Formula	Space group	Case	Theory	Remark	Result
CsCl-type RuAl	-	Hf replacing Al (HfAl), 1 out of 16	r2SCAN meta-GGA	-	mean density of states in a window of roughly ±0.4 eV centred on E_F 0.721 states/eV per atom
Ca2Ir4NiP3	P-4m2	neutral O interstitial, 30-atom cell	HSEsol	-	mean density of states in a window of roughly ±0.4 eV centred on E_F 0.410 states/eV per atom
Cu15In4	P4/mmm	-	HISS	-	mean density of states in a window of roughly ±0.4 eV centred on E_F 0.234 states/eV per atom
GdAuCu4	F-43m	neutral Cu-on-Au antisite, 24-atom cell	HSEsol	-	mean density of states in a window of roughly ±0.4 eV centred on E_F 0.366 states/eV per atom; spin polarization near E_F -11.50 %; M_tot per cell 29.22 Bohr magnetons; maximum atom-resolved spin moment 7.108 Bohr magnetons
Mg2PtPd	No. 65	-	r2SCAN+SOC	-	mean density of states in a window of roughly ±0.4 eV centred on E_F 0.232 states/eV per atom
PuOsB4	No. 65	-	HSE06 hybrid DFT	not the ground state	mean density of states in a window of roughly ±0.4 eV centred on E_F 0.114 states/eV per atom; spin polarization near E_F 17.36 %; maximum atom-resolved spin moment 4.420 Bohr magnetons
Ca2Zn3InGa4	No. 115	neutral interstitial H (H_i), supercell of 30 atoms	DFT (PBEsol)	doubtful: it relaxed to a cell whose proportions differ from the given one's by over 8%	mean density of states in a window of roughly ±0.4 eV centred on E_F 0.281 states/eV per atom
Si3C	Cmcm	neutral O interstitial, 32-atom cell	GFN1-xTB (tight binding)	-	mean density of states in a window of roughly ±0.4 eV centred on E_F 0.096 states/eV per atom